Q: What does r2SCAN+rVV10 give for SiTe in C2/m?
A: The cell volume per atom is 31.1 Å3/atom.

Task: estimate the r2SCAN+rVV10 result for hexagonal Mo3Se4 in #176.
Answer: formation energy from the elements -0.47 eV per atom

Q: What does r2SCAN give for the (023) surface of Ta3N5 in Cmcm?
A: The surface energy per unit area is 1.29 J/m2.

Task: estimate the r2SCAN result for the (110) surface of Zn26BeO27 in F-43m.
Answer: surface energy per unit area 1.14 J/m2

Task: estimate the RPBE result for the (10-10) surface of indium(III) nitride.
Answer: RPBE-calculated adsorption energy E_ads for COOH -1.74 eV

Task: estimate the derived from HSE06, and from the study of self-trapping (r2SCAN, with the carrier's self-interaction removed), with any spin-orbit correction result for monoclinic ZrSnO4 in #13.
Answer: computed separation of the self-trapped hole level from the CBM (any SOC correction included in the gap) 3.33 eV

Q: What does r2SCAN+rVV10 give for Ta3MoS8 in P63/mmc (remark: the magnetic order is undecided)?
A: The net magnetic moment μ is 0.00 μB/atom.

Q: What does r2SCAN+U give for monoclinic Zn2MnTa2O8 in #15?
A: The modulus of rigidity is 52 GPa and the Young's modulus is 140 GPa.

Task: estimate the r2SCAN result for the (101) surface of tetragonal Nb4FeP in #124.
Answer: surface energy per unit area 2.28 J/m2

Task: estimate the RPBE result for the (100) surface of orthorhombic Ti3Mo3B4 in #38 (slab: large).
Answer: ΔE_O (RPBE) -2.491 eV

Q: What does HSE06 give for BaZrO3 in I4/mcm?
A: The net magnetic moment μ is 0.00 μB/atom.

Task: estimate the the study of adsorption in HSE06+D4 (starting from r2SCAN's structures) result for the (01-18) surface of rhombohedral HfTa3C4 in #166.
Answer: HSE06-D4 Ead of O -0.16 eV